Computed values

(001) Ir1 Pt1 Si4 Y2 surface (Amm2), terminated by half a plane of Y, with Pt beneath | r²SCAN | work function φ 2.95 eV
Ba2SmNbO6 (Fm-3m), (110) surface, ending in 2 O over Ba2SmNbO2 | r²SCAN | outward relaxation of surface O atoms relative to the slab center -0.19 Å
trigonal Te (P3121), O on Te's site, in the growth that favours it most | r²SCAN+rVV10 with HSE06 band edges | defect formation energy ΔHD,q (q = +1, EF = EV) 2.32 eV | defect formation energy ΔHD,q (q = 0, EF = EV) 1.43 eV | defect formation energy ΔHD,q (q = -1, EF = EV) 2.17 eV | defect formation energy ΔHD,q (q = -2, EF = EV) 2.24 eV
Mg1 O6 Sr2 Te1 (C2/m), Sr_Mg | r²SCAN with HSE06 band edges | emission linewidth at 300 K for electron capture by the +1 charge state 0.78 eV
sapphire (Al2O3), C_Al-Ge_Al associate | r²SCAN (remark: C_Al–Ge_Al(-2) has rearranged away from the named sites; the host may rearrange around C_Al–Ge_Al(-2)) | pairing energy (positive = bound) for (C_Al-Ge_Al)[2-] formed from C_Al[-] + Ge_Al[-] 1.95 eV
Sr(OH)2 (Pnma), Sr vacancy, in the growth that favours it most | r²SCAN with HSE06 band edges (remark: further charges may be stable) | defect formation energy ΔHD,q (q = +4, EF = EV) 0.52 eV | defect formation energy ΔHD,q (q = +3, EF = EV) 0.11 eV | defect formation energy ΔHD,q (q = +2, EF = EV) 0.45 eV | defect formation energy ΔHD,q (q = +1, EF = EV) 1.35 eV | defect formation energy ΔHD,q (q = 0, EF = EV) 3.32 eV | defect formation energy ΔHD,q (q = -1, EF = EV) 5.14 eV
(110) weberite-type La3TaO7 surface, terminated by half a plane of O, with 2 O and O beneath, from the bulk band edges | r²SCAN | electron affinity (EA) 2.34 eV
(103) As2 Cr2 Eu1 surface (I4/mmm), Cr-terminated, with As beneath | r²SCAN | magnetic moment within the atomic spheres of the uppermost Cr atoms 3.38 μB | magnetic moment within the atomic spheres of the uppermost Eu atoms 6.81 μB
(01-12) Cu2 Mn3 Ni1 O8 surface (R-3m), terminated by half a plane of Cu, with 2 O beneath, from the bulk band edges | HSE | E_vac − E_VBM 5.08 eV
Ru5 Si3 (Pbam), V_Si[0], 4h site at (0.13, 0.86, 0.5), Si-rich conditions | r²SCAN (remark: ends as Ru on Si's site beside a vacancy of Ru) | formation energy of the unrelaxed defect 4.18 eV | change in net magnetic moment 0.0 μB
CuNiCr4Se8 (F-43m), (100) surface, ending in Cu over Cr2Se4 and, on the other side, ending in Cr2Se4 over Ni | r²SCAN | mean specific surface energy 0.60 J m⁻² | half the trace of the mean surface stress tensor (tensile positive) 0.1 N/m
Ag3 As1 S4 (Pmn21), N_S, 2a site at (0, 0.1, 0.61) | r²SCAN with HSE06 band edges | (-/0) acceptor level above the valence band 0.68 eV | (-/0) acceptor level below the conduction band 0.89 eV
(130) Ge1 N1 Ti3 surface (Cmcm), Ge-terminated, with 3 Ti beneath | r²SCAN | mean tensile surface stress (τ11 + τ22)/2 2.5 N/m
Zr4BN3 (Pm-3m), dilute Ca solute on Zr's site | r²SCAN | heat of solution ΔH_sol at the solubility limit 0.30 eV | solute misfit volume 4.0 Å³ per solute atom
(100) Heusler ScPd2Sn surface, terminated by half a plane of Pd, with ScSn beneath | r²SCAN | work function φ 4.23 eV
C6H4CsNO3 (P21/c), S on O's site, site 4e at 0.3 0.07 0.97 | r²SCAN+rVV10 with HSE06 band edges | (0/+) donor level above the valence band 0.79 eV | (0/+) donor level below the conduction band 2.98 eV
BiF3 (Pnma), (011) surface, ending in F over Bi | r²SCAN | occupied surface-state energy relative to the VBM 0.12 eV | mean tensile surface stress (τ11 + τ22)/2 0.5 N/m
O3 W1 (P21/c), S_O, 4e site (0.25, 0.18, 0.49) | r²SCAN with HSE06 band edges (remark: further charges may be stable) | (0/4+) transition level above the valence band 2.14 eV | (0/4+) transition level below the conduction band 0.95 eV
(100) Nb2 Pd3 S8 surface (Pbam), S-terminated, with Pd, S, S, Nb and S beneath | r²SCAN | outward relaxation of surface S atoms relative to the slab center 0.01 Å
2H-WSe2 (P63/mmc), H_Se | r²SCAN+rVV10 with HSE06 band edges | zero-phonon line for hole capture in charge state -1 1.01 eV | Franck-Condon shift dFC for capture of a hole by a center of charge -1 0.19 eV | average phonon energy for hole capture in charge state -1 55 meV | classical barrier ΔEb for non-radiative hole capture in the -1 charge state 0.91 eV | emission maximum assuming radiative hole capture by a center of charge -1 0.82 eV | free-to-bound emission linewidth at 300 K (hole capture in charge state -1) 0.27 eV
Ag2 Cd1 Si1 Te4 (I-42m), Al_Si, in the growth limit that most favours this defect | r²SCAN+rVV10 with HSE06 band edges | defect formation energy ΔHD,q (q = 0, EF = EV) 0.67 eV | defect formation energy ΔHD,q (q = -1, EF = EV) 0.71 eV
A15 Nb3Al (Pm-3n), dilute Si solute | r²SCAN (remark: it replaces Al) | heat of solution ΔH_sol at the solubility limit 0.19 eV | solute misfit volume -3.1 Å³ per solute atom
Rb2(OH)Br (P21/m), Br on O's site, in the growth that favours it most | r²SCAN+rVV10 with HSE06 band edges | defect formation energy E^f for a mid-gap Fermi level 2.99 eV
hexagonal close-packed Ti, Ti hopping between interstitial positions, path: the easiest | r²SCAN on a learned potential's paths | migration energy ΔEm 0.34 eV